monoclinic AuSb3O6 (space group P2/m), P = 15 GPa by TASK -> directionally averaged hole effective mass (harmonic mean) 1.785 m0
monoclinic Bi4SeSTe4 (space group Pm) by rev-vdW-DF2 -> directionally averaged hole effective mass (harmonic mean) 0.188 m0
rhombohedral HgCd3Zn4Te8 (space group R3m), +3.6% shear, axes [0001] and [1-100] by GLLB-SC -> directionally averaged hole effective mass (harmonic mean) 0.179 m0
stibnite antimony trisulfide (space group Pnma), (100) biaxial strain, ε = -1.5% by rev-vdW-DF2 -> directionally averaged hole effective mass (harmonic mean) 0.850 m0, total energy per atom referenced to zero strain 3.144 meV atom⁻¹, mean in-plane stress (negative in compression) -1.385 GPa
urea (CH4N2O) (space group P-421m) by r2SCAN+rVV10 -> directionally averaged hole effective mass (harmonic mean) 4.618 m0
monoclinic beryllium diphosphide (space group P2_1/c), +1% biaxial strain in (010), no Poisson relaxation by DFT (PBEsol) -> directionally averaged hole effective mass (harmonic mean) 0.421 m0, total energy per atom referenced to zero strain 2.029 meV atom⁻¹, mean in-plane stress (negative in compression) 2.071 GPa
monoclinic zinc tantalate (space group C2), +2.4% biaxial strain in (001), no Poisson relaxation by DFT (PBEsol) -> directionally averaged hole effective mass (harmonic mean) 1.979 m0, total energy per atom referenced to zero strain 12.86 meV atom⁻¹, mean in-plane stress (negative in compression) 7.114 GPa
orthorhombic oxygen (space group Pnnm) by rev-vdW-DF2 (remark: doubtful) -> directionally averaged hole effective mass (harmonic mean) 4.604 m0
Xe (space group Fm-3m) by r2SCAN+D3(BJ) (remark: doubtful) -> directionally averaged hole effective mass (harmonic mean) 1.520 m0
trigonal Mn2GeI6 (space group P-31m) by r2SCAN+rVV10 -> directionally averaged hole effective mass (harmonic mean) 1.389 m0, Voigt–Reuss–Hill shear modulus 10.45 GPa, aggregate Young's modulus Y (VRH) 26.39 GPa, c11 49.02 GPa, c12 14.27 GPa, c13 7.58 GPa
tetragonal Zr4N2O5 (space group I4cm) by DFT (r2SCAN) -> directionally averaged hole effective mass (harmonic mean) 1.696 m0
tetragonal BaCuTeF (space group P4/nmm), cell parameters taken from BaCuSeF by r2SCAN+D3(BJ) -> directionally averaged hole effective mass (harmonic mean) 0.462 m0
alpha-cristobalite germanium dioxide, -0.8% [110] uniaxial strain by DFT (PBEsol) (remark: doubtful) -> directionally averaged hole effective mass (harmonic mean) 2.764 m0
orthorhombic strontium peroxide (space group Pnma), +1.5% biaxial strain in (010), no Poisson relaxation by HLE17 -> directionally averaged hole effective mass (harmonic mean) 2.017 m0
β-lithium nitride, +4.5% shear, axes [11-20] and [1-100] by DFT (r2SCAN) -> directionally averaged hole effective mass (harmonic mean) 1.121 m0, total energy per atom referenced to zero strain 2.013 meV atom⁻¹, τ 1.948 GPa
tetragonal LiCaBN2 (space group I-4m2) by DFT (LDA) (remark: doubtful) -> directionally averaged hole effective mass (harmonic mean) 2.938 m0
monoclinic C18H14N2S4 (space group P2_1/c), +1% biaxial strain in (100), no Poisson relaxation by rVV10 (remark: doubtful) -> directionally averaged hole effective mass (harmonic mean) 4.670 m0
triclinic HgMg2Zn2STe4 (space group P1), cell parameters taken from HgZn2Cd2STe4 by DFT (r2SCAN) -> directionally averaged hole effective mass (harmonic mean) 0.340 m0
triclinic C34H20F4O2 (space group P-1), P = 6 GPa by rVV10 (remark: doubtful: the cell isn't fully relaxed) -> directionally averaged hole effective mass (harmonic mean) 1.203 m0
triclinic MgZn3Hg2S6 (space group P1) by DFT (PBEsol) -> directionally averaged hole effective mass (harmonic mean) 0.363 m0, Voigt–Reuss–Hill shear modulus 23.68 GPa, aggregate Young's modulus Y (VRH) 63.64 GPa, ν (Hill average) 0.344, longitudinal sound velocity v_l (polycrystalline) 4.368 km/s
rhombohedral LiYTi2O6 (space group R3), cell parameters taken from LiScTi2O6 by r2SCAN+rVV10 (remark: doubtful) -> directionally averaged hole effective mass (harmonic mean) 3.113 m0
Bi2S2Se (space group R-3m) by r2SCAN+D3(BJ) -> directionally averaged hole effective mass (harmonic mean) 0.696 m0, Voigt–Reuss–Hill shear modulus 21.05 GPa, aggregate Young's modulus Y (VRH) 52.62 GPa, c11 90.68 GPa, c12 27.92 GPa
tetragonal Na2BaSiSe4 (space group I-42m) by WC -> directionally averaged hole effective mass (harmonic mean) 0.960 m0
monoclinic AlGaTe2 (space group Cm) by mBJ -> directionally averaged hole effective mass (harmonic mean) 0.410 m0
CdSn2Zn3O6 (space group P4mm) by TASK (remark: doubtful: the gap is so narrow that the bands may be inverted) -> directionally averaged hole effective mass (harmonic mean) 0.796 m0
trigonal KZnInCl6 (space group P312) by DFT (PBEsol) (remark: doubtful) -> directionally averaged hole effective mass (harmonic mean) 2.454 m0
triclinic C6H8N10O10 (space group P-1), P = 1.5 GPa by r2SCAN+D3(BJ) (remark: doubtful) -> directionally averaged hole effective mass (harmonic mean) 2.479 m0
rhombohedral Li3MoO3H3 (space group R3) by DFT (r2SCAN) (remark: doubtful) -> directionally averaged hole effective mass (harmonic mean) 3.145 m0
tetragonal germanium disulfide (space group I-42d), (100) biaxial strain, ε = +1% by GLLB-SC -> directionally averaged hole effective mass (harmonic mean) 0.760 m0
PbZnTe2 (space group I-42d) by DFT (PBEsol) -> directionally averaged hole effective mass (harmonic mean) 0.575 m0
LaYO3 (space group P-6m2) by DFT (LDA) -> directionally averaged hole effective mass (harmonic mean) 1.530 m0
trigonal CdGeIn2O5 (space group P3m1), cell parameters taken from CdGeGa2O5 by rev-vdW-DF2 (remark: doubtful) -> directionally averaged hole effective mass (harmonic mean) 1.282 m0